GaInLa2 (P4/mmm, tetragonal); HSE06 hybrid DFT; calculated band gap E_g: 0.00 eV
WMo3VC5 (Amm2), +2% uniaxial strain along [001]; CHGNet 0.3.0 (machine-learned potential); atomic volume: 10.3 Å³/atom
Ti2V2C3 (R3m); DFT (PBEsol); density of states N(E) averaged over approximately E_F ± 0.2 eV: 0.491 states/eV per atom
GaAlPd10As2 (I4/mmm, tetragonal); DFT (PBEsol); incompressibility: 182 GPa
Al5YAs5Se (P1, triclinic); DFT (PBEsol); formation enthalpy: -0.49 eV per atom
NbHf5C3 (P31m, trigonal); HSE06 hybrid DFT; density of states N(E) averaged over approximately E_F ± 0.2 eV: 0.549 states/eV per atom
Ga2Al4P5As (P3m1), -3% biaxial strain in the (0001) plane; DFT (PBEsol); atomic volume: 19.8 Å³/atom
GaAs3Sb4Se4Te8 (Pm, monoclinic); PET-OMAD-S+D3(BJ) (machine-learned potential); atomic volume: 25.7 Å³/atom
CrTi2N (P63/mmc, hexagonal); PET-OMat-S (machine-learned potential); lowest Γ-point phonon frequency excluding acoustic modes (imaginary reported as negative): 38.12 cm^-1
Ga8Mn3Hf (P3m1, trigonal); DFT (PBEsol); total magnetic moment per atom: 0.80 μB/atom
Pt2Ta3ZrGe4 (Cm, monoclinic), +0.5% [001] uniaxial strain; HSE06 hybrid DFT; atomic volume: 16.7 Å³/atom
Co4Ir2MoTa (Cmmm, orthorhombic); DFT (PBEsol); a-axis lattice constant: 7.280 Å; lattice parameter b: 7.400 Å; c-axis lattice parameter: 3.694 Å; density: 14.97 g/cm³; ⟨d_NN⟩: 2.573 Å
Sr4AuIn3 (Pmm2); HSE06 hybrid DFT; formation enthalpy: -0.50 eV per atom
Co5Ge (P-3m1, trigonal); r2SCAN meta-GGA; density of states N(E) averaged over approximately E_F ± 0.2 eV: 0.892 states/eV per atom; spin polarisation of the electronic states near the Fermi level: -66.55 %; maximum local spin moment: 2.074 μB
InTi2Si (P4/mmm, tetragonal), constrained to the Ti2InGa lattice; DFT (PBEsol); incompressibility: 105 GPa
RhSeBr (P3m1, trigonal); r2SCAN+rVV10; density: 6.500 g/cm³; ⟨d_NN⟩: 2.492 Å; a-axis lattice constant: 3.576 Å; average nearest-neighbor distance at the 3-coordinate Se site: 2.426 Å
CsKCa2Bi2 (P4mm); HSE06 hybrid DFT; calculated band gap E_g: 1.41 eV
Ni4Ta (I4/m, tetragonal); SOGGA11; formation enthalpy: -0.24 eV per atom
Mg8SeTe7 (Pmm2, orthorhombic); mTASK (remark: doubtful); conduction-band effective mass: 0.36 m₀
MgPdPtPr (P63mc, hexagonal); DFT (PBEsol); density: 9.794 g/cm³; ⟨d_NN⟩: 2.776 Å; a-axis lattice constant: 4.497 Å; c-axis lattice parameter: 9.037 Å; average nearest-neighbor distance at the 6-coordinate Mg site: 2.711 Å
ZrPdAuIn (F-43m), +2% biaxial strain in the (111) plane; r2SCAN meta-GGA; density of states N(E) averaged over approximately E_F ± 0.2 eV: 0.435 states/eV per atom; average Fermi velocity: 6.004 10⁵ m/s; strain-induced change in total energy: 11.08 meV per atom; average in-plane stress (σ_xx + σ_yy)/2 (tensile > 0): 4.585 GPa
Ni3PdTi2HfP4 (Pm, monoclinic), pressure: 6 GPa; HSE06 hybrid DFT; calculated band gap E_g: 0.00 eV
InAl3As2Bi2 (P3m1, trigonal), constrained to the InAl3As2Sb2 lattice; revTPSS; calculated band gap E_g: 0.00 eV
Ti4PbC2Se (P-6m2); r2SCAN meta-GGA; atomic volume: 14.5 Å³/atom